DFT results

Ir₃Rh₂Nb₃ (space group Pmmm) | r²SCAN | abs. cross section per particle volume (small sphere in water, 400–700 nm): 7.8 μm²/μm³ | abs. cross section per particle volume (small sphere in water, 700–1350 nm): 3.5 μm²/μm³
Zn₂AcSr (space group Fm3̄m) | r²SCAN | g(EF): 0.56 per eV per atom
GaY₂Si₂ (space group C2/m) | r²SCAN | average atomic basin volume of yttrium from Bader analysis: 16.5 Å³ | average atomic basin volume of gallium from Bader analysis: 21.0 Å³ | average atomic basin volume of silicon from Bader analysis: 24.5 Å³
SbBO₃ (space group P2₁/c) | HSE | computed bandgap energy: 4.36 eV
Ga₈Yb₃ (space group Immm) | r²SCAN | intensity reflection coefficient at 450 nm: 54 % | intensity reflection coefficient at 550 nm: 56 % | intensity reflection coefficient at 633 nm: 51 % | intensity reflection coefficient at 650 nm: 50 %
EuCe₂S₂F₄ (space group I4/mmm) | HSE | computed bandgap energy: 0.00 eV
Na₃IO₄ (space group Pmn2₁) | r²SCAN | r²SCAN bandgap excluding SOC: 2.39 eV
C6H4LiNO3 (space group C2/c) | r2SCAN+rVV10 | heat of formation: -0.47 eV per atom
Ca2Ni3PdP4 (space group P-4m2) | r²SCAN | CIELAB lightness L*: 78 | colour parameter a*: 0.00 | CIELAB b* (+ yellow, − blue): 18 | metric chroma C*ab: 18
ZrIrIn5 (space group P4/mmm) | r²SCAN | modulus of rigidity: 36.5 GPa | E-modulus: 97.4 GPa | Poisson's ratio ν: 0.33 | D_calc: 9.32 g/cm³ | K: 97.5 GPa | universal elastic anisotropy index: 0.15
Zr2NbAu (space group P4/mmm) | r²SCAN | average Zr Bader charge: 1.07 e | average Nb Bader charge: -0.60 e | average Au Bader charge: -1.54 e
Ga₂MoTi₅ (space group P4̄m2) | r²SCAN | average Ti Bader charge: 0.79 e | average Mo Bader charge: -1.01 e | average Ga Bader charge: -1.46 e